r2SCAN ΔSCF on r2SCAN+rVV10 geometries predicts that a Cl atom (in Cl3Ti; bonded to Ti; accepting an H bond from O; one of 3 alike) of the adsorbed product of the step O-H* + TiCl4 → O-TiCl3* + HCl on GaAs(110), with one OH on each top Ga and one H on each top As (coverage 0.74 per nm²) (remark: not checked against measurements; the surface is metastable, as it has a lower form; the product may have lower forms) has a Cl 2p3/2 core-level shift (CLS) from the line of Cl bound to Ti in gas-phase TiCl4 of -1.81 eV, a Cl 2p3/2 binding-energy shift excluding final-state relaxation, relative to Cl bound to Ti in gaseous TiCl4 of -0.67 eV and a final-state effect on the Cl 2p3/2 core-electron binding energy shift from Cl bonded to Ti in gaseous TiCl4 of -1.14 eV.
DD-r2SCAN predicts that the O_i–In_Si center in Si (M_tot = 0 μ_B at q = +1, M_tot = 1 μ_B at q = 0) (remark: such values missed their lab check) has a 0 K emission peak width (FWHM) for capture of a CBM electron by the +1 charge state of 0.15 eV.
DFT (PBEsol) predicts that rock salt Al0.67Sc0.33N with C on 2.08% of the anion sites and O on 2.08% of the anion sites (fully relaxed, single Al32Sc16CN46O SQS) (remark: not checked against measurements) has a cell parameter a of 4.215 Å.
DFT (PBEsol) gives the band of the torsion of OH bonded to Si (mixed with the bend of MoH bonded to two N and O; the 2nd highest in wavenumber of 3 such; one mode per cell) at the reacting site after the step O-Mo(NMe2)3* → O-MoH(NMe2)2* + MeN=CH2 (earlier: Mo(NMe2)4 binds at O-H and loses NMe2 as HNMe2) on α-cristobalite SiO2(101) with 4.9 single silanols per nm² (1.6 nm² cell) (remark: such values missed their lab check in r2SCAN+rVV10; the product may have lower forms) a harmonic frequency of 552 cm^-1.
r2SCAN molecular dynamics gives a recoiling N atom in BN (hexagonal BN structure, bonded to 3 B, 192-atom cell at 0 K, at r2SCAN+rVV10's lattice, kicked about 3° off [0001], 88° from pointing at a bonded neighbour, on a line that passes 0.2 Å from the B atom 3.2 Å ahead, one trajectory after a recoil of 32.6 eV) a potential energy relative to the perfect crystal at 2.65 fs of 1.56 eV, a potential energy relative to the perfect crystal at 3.72 fs of 3.09 eV, a potential energy relative to the perfect crystal at 5.36 fs of 6.06 eV, a potential energy relative to the perfect crystal at 7.66 fs of 10.48 eV, a potential energy relative to the perfect crystal at 11.57 fs of 18.82 eV and a potential energy relative to the perfect crystal at 17.4 fs of 18.06 eV.
PBEsol on r2SCAN geometries gives Ca diffusion by exchange with a vacancy in VN (P-6m2) (at a V lattice site with a paired V vacancy, rich limits bounded by the pure elements or by spontaneously forming vacancies, no competing compounds included) (remark: the same calculation in r2SCAN missed its lab check; a structure wasn't relaxed in its final electronic state; diffusion in real samples may be far faster) a Q with thermal equilibrium vacancies (V-rich limit) of 6.67 eV and a Q with thermal equilibrium vacancies (N-rich limit) of 3.91 eV.
HSE06 hybrid DFT gives diffusion of Sc-site Y via Sc vacancies in cubic Sc2O3 (path: the lowest for long-range travel along one line, charge -3) (remark: a rival form or path lies close; not checked against measurements) a pressure derivative of the migration barrier, dE_m/dP of 0.7 Å³, a strain derivative of the migration barrier for biaxial strain in the (001) plane (tensile positive), minimum over orientations of -140 meV/%, a dE_m/dε for in-plane biaxial strain, (001) plane (ε > 0 in tension, max. over orientations) of 112 meV/%, a lowest (signed) strain coefficient of the migration energy among orientations, under uniaxial tension along [110] of -131 meV/% and a maximum strain derivative of the migration barrier over orientations, uniaxial stress along [110] (tensile strain positive) of 75 meV/%.
LAK on r2SCAN geometries predicts that an O atom (bonded to 3 In and 1 Zn; 2.94 Å from the defect) at interstitial H (charge -1; as H on metal; nearest metals Zn at 1.7 Å, Zn at 1.7 Å, Zn at 2.6 Å, Zn at 2.7 Å and Zn at 3.0 Å) in amorphous In-Ga-Zn oxide (In:Ga:Zn = 2:1:3) (remark: such values missed their lab check; a learned potential made the glass; usually not the lowest form at this charge; includes a lasting rearrangement of the glass) has a C_Q (e²qQ/h) of ¹⁷O of -1.55 MHz.